Calculated properties

Compound & System & Functional & Remark & Result \\
\hline
bare (0001) face of ruthenium & full inhibitor layer of (dimethylamino)trimethylsilane (bound by SiMe3(NMe2) → SiC5H14N* + ½ H2), supercell area 1.57 nm², surface density 1.9 molecules per nm² & r2SCAN+rVV10 & - & widest opening diameter with the most weakly bound molecule removed 7.6 angstrom; covered area fraction (van der Waals spheres) 0.80; largest opening diameter 1.8 angstrom; average elevation of the molecules' outermost atoms above the surface 5.4 angstrom \\
pristine TiN(100) & full inhibitor layer of pentanenitrile (bound by BuCN → C5H8N* + ½ H2), supercell area 1.78 nm², surface density 2.8 molecules per nm² & r2SCAN+rVV10 & - & widest opening diameter with the most weakly bound molecule removed 5.2 angstrom; covered area fraction (van der Waals spheres) 0.88; largest opening diameter 2.0 angstrom; average elevation of the molecules' outermost atoms above the surface 5.3 angstrom \\
a-Al$_2$O$_3$ (7.2 OH/nm²) & full inhibitor layer of butylphosphonic acid (bound by BuPO3H2 + OH* → PC4H10O3* + H2O), supercell area 1.11 nm², surface density 5.4 molecules per nm² & r2SCAN+rVV10 & one patch of a glass that a learned potential made; the slab has a lower form & widest opening diameter with the most weakly bound molecule removed 0.1 angstrom \\
bare (110) face of tungsten & full inhibitor layer of butylsilane (bound by SiH3(nBu) → SiC4H11* + ½ H2), supercell area 1.48 nm², surface density 4.7 molecules per nm² & r2SCAN+rVV10 & a denser layer of further products may form & widest opening diameter with the most weakly bound molecule removed 2.1 angstrom; covered area fraction (van der Waals spheres) 0.98; largest opening diameter 0.8 angstrom; average elevation of the molecules' outermost atoms above the surface 7.7 angstrom \\
amorphous SiO2 with 4.1 OH per nm² & full inhibitor layer of 1,2,4-triazole (bound by triazole + OH* → C2H2N3* + H2O), 1.45 nm² cell, 3.4 molecules per nm² & r2SCAN+rVV10 & one patch of a glass that a learned potential made; the full layer is unfavourable at 200 °C and 100 Pa; the slab has a lower form; this layer may not form & widest opening diameter with the most weakly bound molecule removed 3.4 angstrom; covered area fraction (van der Waals spheres) 0.66; largest opening diameter 3.5 angstrom; average elevation of the molecules' outermost atoms above the surface 2.0 angstrom \\
amorphous Si$_3$N$_4$ with surface densities of 4.3 NH$_2$ and 4.3 NH per nm² & full inhibitor layer of HCOOH (bound by HCOOH + NH2* → CHO2* + NH3), supercell area 1.16 nm², surface density 4.3 molecules per nm² & r2SCAN+rVV10 & one patch of a glass that a learned potential made; the slab has a lower form & widest opening diameter with the most weakly bound molecule removed 4.5 angstrom; covered area fraction (van der Waals spheres) 0.56; largest opening diameter 4.6 angstrom; average elevation of the molecules' outermost atoms above the surface 1.8 angstrom \\
bare Mo(110) & full inhibitor layer of ethanol (bound by EtOH → C2H5O* + ½ H2), 1.54 nm² cell, 5.9 molecules per nm² & r2SCAN+rVV10 & - & widest opening diameter with the most weakly bound molecule removed 2.2 angstrom; covered area fraction (van der Waals spheres) 0.95; largest opening diameter 1.1 angstrom; average elevation of the molecules' outermost atoms above the surface 4.6 angstrom \\